compound, system, theory, remark, Franck–Condon level for +1 → 0 above the valence band top of 4H-SiC [eV], relaxation energy after the vertical transition from charge +1 to 0 [eV], mass-weighted structural difference between the equilibrium geometries in charge states +1 and 0 [amu^½ Å]
"C interstitial near the interface of SiO₂ on the (0001) and (000-1) faces of 4H-SiC, model 3", "depth 5.0 Å in a-SiO₂ from interface 2 with the C face (0001̄) of 4H-SiC, bonding 1O+1Si (charge +2) and 1O+2Si (charge -2)", DFT-HSE06, one site in one model; a metastable level; includes a wider rearrangement of the stack; this method missed its lab check, 1.31, 1.22, 1.8